Ni2InSn (Cmcm); r2SCAN; heat of formation -0.04 eV atom⁻¹
rhombohedral lead mercury selenide PbHgSe2 (R3m); HSE06; calculated lowest direct bandgap 1.225 eV
tetragonal magnesium telluride MgTe (P4/nmm); M05-2X; calculated band gap E_g 4.78 eV [expt.: MgTe (zincblende, F-43m): band gap = 3.4 eV (direct, low temperature)]
tetragonal cadmium mercury sulfide CdHgS2 (I-42d), +0.5% biaxial strain in the (100) plane; r2SCAN-L; calculated lowest direct bandgap 0.438 eV
Heusler ScPd2In (Fm-3m), on the lattice of TiPd2In; BEEF-vdW (remark: without LO-TO splitting); highest-frequency Γ mode without LO–TO splitting 221 1/cm
ZrSi3C4 (P-4m2); M08-SO; calculated lowest direct bandgap 4.195 eV
tetragonal magnesium lithium tin selenide MgLi2SnSe4 (I-4); PET-OMAD-S (machine-learned potential); heat of formation -0.92 eV atom⁻¹
tetragonal PdFeOTe (P4/nmm), -0.5% uniaxial strain along [110]; optB88-vdW+U; N(E) within ~0.2 eV of E_F 0.428 states/eV per atom; spin polarisation near the Fermi level -1.95 %; highest spin magnetic moment among all atomic sites 3.843 μ_B
orthorhombic Au-Ag-Cu compound AuAgCu (Imm2); PBEsol (remark: without LO-TO splitting); highest-frequency Γ mode without LO–TO splitting 179 1/cm
monoclinic cesium thallium indium telluride Cs2TlInTe2 (Pm), 1 + 1 superlattice; r2SCAN; mean electronic dielectric constant ε_∞ 6.277; long-wavelength index of refraction (isotropic average) 2.506
MgZnO2 (C2/m), at 10 GPa; r2SCAN; κ_l,avg (300 K) 14.94 W/m-K; orientation-averaged phonon thermal conductivity at 300 K for isotopically pure material 15.33 W/m-K
monoclinic calcium vanadium nitride Ca2VN3 (C2/c), on the lattice of Ca2NbN3; HSE06; min. optical phonon freq. at Γ (imag. as negative) -302.8 1/cm
orthorhombic Zn-Pt-In compound ZnPt2In (Pmm2); r2SCAN; N(E) within ~0.2 eV of E_F 0.253 states/eV per atom; average band velocity magnitude at E_F 11.40 10⁵ m/s
cubic perovskite BaNbO3 (Pm-3m), at 15 GPa; rMS-RPBEl; N(E) within ~0.2 eV of E_F 0.226 states/eV per atom
SrAl2Se4 (I422); PBEsol; arithmetic mean of the Voigt and Reuss shear moduli 21.47 GPa; E_VRH 53.37 GPa; single-crystal elastic constant C11 50.76 GPa; single-crystal elastic constant C12 21.93 GPa; single-crystal elastic constant C13 19.07 GPa
orthorhombic yttrium cobalt ruthenium phosphide Y2Co3RuP4 (C222); HSE06; N(E) within ~0.4 eV of E_F 0.248 states/eV per atom; spin polarisation near the Fermi level 20.20 %; highest Γ-point phonon frequency of the simulation cell 432.1 1/cm; highest spin magnetic moment among all atomic sites 1.106 μ_B; formation energy referenced to the I4/mmm phases of YCo2P2 and YRu2P2 37.57 meV atom⁻¹
BaCuSn3 (I4mm), +0.5% biaxial strain in the (100) plane; optB88-vdW; mean atomic volume 28.0 Å^3/atom
ZrTiAg2Si4 (P4mm); LDA (VWN); N(E) within ~0.2 eV of E_F 0.422 states/eV per atom
monoclinic Cd2HgSeTe2 (Cm); PBEsol; heat of formation -0.34 eV atom⁻¹
trigonal LiZnSBr (P3m1); v2-sregTM (remark: doubtful); directional harmonic mean hole mass ⟨1/m_h*⟩⁻¹ 0.476 mₑ
K2CdTiO4 (I-4); G0W0+BSE; E_B of the lowest-lying direct exciton 0.916 eV; lowest bright exciton energy 4.659 eV; refractive index n at 589 nm with electron-hole interaction 1.855
orthorhombic Ba-Pd-Pt-Ag compound BaPd2Pt2Ag (Imm2); PBEsol (remark: without LO-TO splitting); highest-frequency Γ mode without LO–TO splitting 231 1/cm
rhombohedral molybdenum vanadium carbide MoV2C2 (R-3m); r2SCAN+rVV10+SOC; N(E) within ~0.2 eV of E_F 0.714 states/eV per atom
tetragonal strontium beryllium arsenide SrBe2As2 (I4/mmm); PET-MAD-S 1.6 (machine-learned potential); B_0 64 GPa